Computed values

Task: estimate the PBEsol+D3(BJ) result for a neutral N vacancy (site 4 of 8) in SnSi5N8 [Pm] (28-atom cell).
Answer: calculated HOMO-LUMO gap 0.000 eV

Task: estimate the WC result for the point defect V(Ba)[0] in Ba2 O6 Ti1 Zr1 [Fm-3m] (40 atoms per supercell) (remark: doubtful).
Answer: total magnetization of the cell 0.475 μ_B and largest single-site spin moment (m_max) 0.015 μ_B

Task: estimate the rev-vdW-DF2 result for an isolated sheet of Cl2 Co1 [P-3m1] (2 ML).
Answer: magnetic moment per atom 1.0 μ_B/atom

Q: What does DFT (PBEsol) give for a neutral Ti vacancy (site 2 of 2) in MnFeTi2O6 [R3] (40-atom cell) (remark: not the ground state)?
A: The D(E) averaged from about 0.4 eV below to about 0.4 eV above E_F is 0.480 states/eV per atom, the spin polarisation in the vicinity of the Fermi level is -18.02 %, the total magnetization of the cell is 34.76 μ_B and the largest single-site spin moment (m_max) is 3.481 μ_B.

Q: What does TPSS give for an isolated sheet of 3R-MoSe2 [R3m] (1-layer)?
A: The average electron effective mass is 0.56 m_e.

Task: estimate the DFT (PBEsol) result for the point defect B(Si) in alpha-cristobalite SiO2 [P41212] (1-in-8 replacement).
Answer: unit cell dimension a 4.935 Å, length of lattice vector c 6.783 Å and average distance from the dopant site to its 4 nearest neighbors 1.456 Å

Q: What does rVV10 give for a sheet of ZrSnS4 [P2/m] (1 layer)?
A: The cleavage energy is 0.4 J/m².

Task: estimate the DFT (PBEsol) result for the (100) surface of WMnAs [P4/nmm] (9.4 Å film) (remark: doubtful: it includes the strain energy of another functional's geometry).
Answer: surface energy 2.1 J/m²

Measurements on the (110) surface of InP (F-43m) find an electron affinity of 4.38 eV (single crystal, (110) face, photoelectric threshold minus gap).
Q: What does DFT (PBE) give for zinc-blende InP (110) (10.4 Å slab)?
A: The electron affinity (EA) is 4.1 eV.

Q: What does DFT-LDA give for Ag1 In1 Sn1 [P3m1]?
A: The D(E) averaged from about 0.2 eV below to about 0.2 eV above E_F is 0.391 states/eV per atom and the Fermi-surface average of v_F is 10.26 10⁵ m/s.

Task: estimate the DFT (PBEsol) result for the point defect V(In)[0] in Al1 In1 N2 [Cm] (+1% biaxial epitaxial strain on (10-10) (ordered-phase indexing), 32-atom simulation cell).
Answer: avg. 1NN radial relaxation around the defect (+ outward, − inward) 0.064 Å and maximum host-atom displacement Δr_max 0.268 Å

Task: estimate the DFT (PBE) result for the point defect B(C) (next to 3 Si and 1 Ti) in C2 Si1 Ti1 [P3m1] (B doping level: 6.25%).
Answer: calculated HOMO-LUMO gap 0.218 eV

Task: estimate the r2SCAN+D3(BJ) result for the point defect Cr(W) (site 3 of 4) in S3 Se1 W2 [Pmm2] (1-in-8 replacement).
Answer: unit cell dimension a 3.189 Å, unit-cell parameter b 12.57 Å, length of lattice vector c 5.519 Å, average distance from the dopant site to its 6 nearest neighbors 2.340 Å and relative change in volume per atom -1.021 %

Q: What does rev-vdW-DF2 give for Co2 Si2 Zr1 (100) [I4/mmm] (3.7 Å slab)?
A: The calculated band gap is 0.0 eV.

Q: What does DFT (PBE) give for the (10-10) surface of hcp Ni [P63/mmc] (8.6 Å film)?
A: The magnetic moment per atom is 0.7 μ_B/atom.

Q: What does DFT (PBEsol) give for Ge2 Ni1 Pd1 (100) [Pmn21] (5.3 Å slab)?
A: The D(E) averaged from about 0.2 eV below to about 0.2 eV above E_F is 0.444 states/eV per atom.

Q: What does HSE06@PBE give for an isolated sheet of As1 Ca1 Te3 [R-3] (3 ML)?
A: The E_vac − E_VBM is 5.8 eV.

Q: What does PET-OMat-S (machine-learned potential) give for Na2Li2SeS3 [P3m1]?
A: The largest normal-mode wavenumber at the simulation cell's Brillouin-zone center is 407.4 cm^-1.

Task: estimate the DFT (PBE) result for a neutral Co-on-Hf antisite in C15 HfCo2 [Fd-3m] (24-atom cell).
Answer: D(E) averaged from about 0.4 eV below to about 0.4 eV above E_F 1.314 states/eV per atom, spin polarisation in the vicinity of the Fermi level -43.82 %, total magnetization of the cell 14.28 μ_B and largest single-site spin moment (m_max) 1.228 μ_B

As measured, undoped Si3N4 (amorphous) has a band gap of 5.0 eV (stoichiometric).
Task: estimate the PBEsol+D3(BJ) result for C substituting for N in willemite-II Si3N4 [I-43d] (1 in 16).
Answer: calculated width of the largest electronic gap close to E_F 2.283 eV and calculated HOMO-LUMO gap 0.745 eV

Q: What does DFT (PBEsol) give for Al2 As1 In3 Sb4 (11-20) [R3m] (6.7 Å slab)?
A: The electron affinity (EA) is 4.7 eV.

Task: estimate the DFT (PBEsol) result for the (111) surface of Cs2TeI6 [Fm-3m] (20.1 Å film).
Answer: surface energy 0.1 J/m²

Task: estimate the DFT (PBEsol) result for the (100) surface of CdMnS2 [Pmn21] (6.1 Å film).
Answer: largest single-site spin moment (m_max) 4.221 μ_B

Task: estimate the WC result for Na4 O6 Sn1 Ti1 [C2] (remark: doubtful).
Answer: hole effective mass (harmonic mean over directions) 3.640 m_e

Experiment gives bulk NbN (phase not stated) a band gap of 0 eV (a metal, no gap).
Task: estimate the PW91 result for WC-type NbN (11-20) (7.3 Å slab).
Answer: calculated band gap 0.0 eV

Task: estimate the rev-vdW-DF2 result for NbP [I41md] (remark: doubtful: it includes the strain energy of another functional's geometry).
Answer: E_f -1.0 eV/atom

Task: estimate the WC result for Ge2 Si2 Ta1 W1 [F222].
Answer: D(E) averaged from about 0.4 eV below to about 0.4 eV above E_F 0.366 states/eV per atom

Task: estimate the PET-MAD-S 1.6+D3(BJ) (machine-learned potential) result for In2 S1 Se1 [R3m] (remark: without LO-TO splitting).
Answer: top zone-centre optical mode 290 cm^-1

Q: What does r2SCAN+rVV10 give for the point defect V(O)[0] (site 4 of 4) in Mg2 O3 Zn1 [P2/m] (48-atom host supercell, chemical potentials taken from the elemental phases) (remark: doubtful: it includes the strain energy of another functional's geometry)?
A: The formation energy E_f is 6.4 eV.

Task: estimate the DFT-LDA result for a (110) slab of Ge1 Si1 W1 (about 9 Å thick, with platinum in place of the outermost germanium).
Answer: vacuum work function 5.4 eV

Q: What does PET-OMAD-S (machine-learned potential) give for Al1 Ga1 In3 N5 [Cm]?
A: The cell volume per atom is 14 Å³/atom.

Task: estimate the DFT (PBEsol) result for the (11-20) surface of Ga5As2Sb3 [R3m] (4.2 Å film).
Answer: average nearest-neighbour interatomic distance 2.513 Å, film thickness t from the outermost nuclear positions 2.882 Å and minimum interatomic distance 2.416 Å